First-principles data

Q: What does LDA give for the Mg-In compound Mg3In in P6_3/mmc?
A: The bulk elastic modulus is 45 GPa.

Task: estimate the r2SCAN+rVV10 result for lithium carbodiimide in I4/mmm.
Answer: formation energy per atom -0.78 eV per atom

Task: estimate the r2SCAN result for double perovskite Ba2YBiO6.
Answer: magnetic moment per atom 0.00 μ_B/atom

Task: estimate the HSE06 result for Sc2TeSe2 in Immm.
Answer: computed direct gap Eg^dir 2.09 eV and computed band-gap energy (incl. SOC) 1.27 eV

Q: What does r2SCAN+DMFT at 600 K with a fixed double counting, paramagnetic give for L11 NiCu?
A: The DMFT gap in the paramagnetic phase is 0.0 eV, the largest instantaneous local magnetic moment along one axis from DMFT is 0.97 μB and the largest long-time local moment (z component, paramagnetic DMFT) is 0.17 μB.

Q: What does r2SCAN give for sodium indate in R-3m?
A: The formation energy per atom is -1.89 eV per atom.

Q: What does r2SCAN+rVV10 give for a (20-21) slab of hexagonal Al4SiC4 (remark: may be polar)?
A: The specific surface energy is 2.26 J m⁻².

Task: estimate the r2SCAN result for the Li-Ir compound LiIr3 in Imm2.
Answer: D_calc 17.82 g/cm3, energy relative to the most stable decomposition products -43 meV/atom, atomisation energy per atom 5.94 eV per atom and total density of states (TDOS) at EF 0.66 per eV per atom

Q: What does r2SCAN+rVV10 give for Y4MgS7 (yttrium magnesium sulfide) in Cm?
A: The shear modulus of elasticity is 40 GPa and the Young's modulus is 103 GPa.

Q: What does r2SCAN give for a (02-21) slab of ferroelectric lithium tantalate in R3c?
A: The specific surface energy is 1.39 J m⁻².

Task: estimate the r2SCAN result for a (0001) slab of CaZn2N2 (calcium zinc nitride) in P-3m1.
Answer: valence band maximum below the vacuum level 3.88 eV

Task: estimate the r2SCAN+rVV10 result for a (2 1 0) slab of Pb3GeTe4 in Pm-3m (remark: perhaps lowered by a distortion).
Answer: specific surface energy 0.35 J m⁻²